CaMgAu₂ [P4/mmm, No. 123] / DFT-PBEsol / DOS within ~0.2 eV of EF: 0.417 states/eV per atom / mean magnitude of the group velocity on the Fermi surface: 7.813 10⁵ m/s / isotropic shear modulus μ (Hill approximation): 29.51 GPa / aggregate Young's modulus Y (VRH): 77.95 GPa / second-order elastic constant C11: 92.65 GPa / second-order elastic constant C12: 59.14 GPa
Mg₄Pd₅Au(110) surface [P4/mmm, No. 123], 4.5 Å film / DFT-HSE06 / WF: 4.15 eV
ordered Mg₀.₂₅Zn₀.₇₅S [Cm, No. 8], Hg incorporated on the Zn sublattice (Hg_Zn) (site 1 of 3), 1 in 12 / DFT-HSE06 (remark: doubtful: it includes the strain energy of another functional's geometry) / substitution energy E_sub: 1.53 eV
Pt₆ZnSb [P4/mmm, No. 123], neutral C at an interstitial site (Cᵢ), 32-atom cell, from the pure elements / SOGGA (remark: doubtful: it includes the strain energy of another functional's geometry) / formation energy E_f: 2.23 eV
Sr2ZnPBi [Cmc21], Te substituting for P, 25% Te / DFT-HSE06 / calculated largest eigenvalue gap in the neighborhood of the Fermi level: 0.346 eV / calculated gap between the highest occupied and lowest unoccupied levels: 0.000 eV
Au₇Zn₂Ga₂(010) surface [Imm2, No. 44], 6.2 Å film / HISS / calculated energy gap: 0.00 eV
GaAl₅P₃As₃ [Pmm2, No. 25], neutral P-site vacancy (V_P) (site 3 of 3), 24-atom cell, from the pure elements / DFT (LDA) (remark: doubtful: it includes the strain energy of another functional's geometry) / formation energy E_f: 3.54 eV
Ag4Zn5 [I4/mmm], (100) surface, 8.2 Å film / DFT-HSE06 (remark: doubtful: it includes the strain energy of another functional's geometry) / surface energy σ: 0.99 J/m²
ordered Hf₀.₇₅Zr₀.₂₅Ru [Pmmm, No. 47], neutral Zr antisite on the Ru site (Zr_Ru) (next to 4 Hf and 4 Zr), 32-atom cell / DFT-PBEsol / DOS within ~0.4 eV of EF: 0.437 states/eV per atom
Sc₃Cd₂InO₈ [Cm, No. 8], neutral Li at an interstitial site (Liᵢ), 28-atom cell, from the pure elements / SevenNet-l3i5 (machine-learned potential) / formation energy E_f: -0.54 eV
Y₃Ni₂Si₂(010) surface [Immm, No. 71], 4.1 Å film / DFT-HSE06 (remark: doubtful: it includes the strain energy of another functional's geometry) / surface energy σ: 1.46 J/m²
Ga₄Al₄As₇Sb [Cm, No. 8] / DFT-HSE06 / calculated largest eigenvalue gap in the neighborhood of the Fermi level: 1.401 eV / calculated gap between the highest occupied and lowest unoccupied levels: 1.401 eV
RuCoPbO6 [P312], (11-20) surface, 10.1 Å film / DFT-PBEsol / magnetic moment per atom: 0.12 Bohr magnetons per atom
AgBS2 [C2/c], (001) surface, 6.9 Å film / DFT-HSE06 / calculated direct gap Eg,dir: 3.730 eV
In₇GaP₇Sb [Cm, No. 8], neutral In-site vacancy (V_In) (site 5 of 7), 32-atom cell / DFT-r2SCAN (remark: doubtful: the moment doesn't fit the electron count, so bands are partly filled on this k-mesh) / total spin moment ms of the cell: 1.998 μB / maximum local spin moment: 0.377 μB
Ti₅Ga₂N₃ [R3̄m, No. 166] / OFR2 / DOS within ~0.4 eV of EF: 0.465 states/eV per atom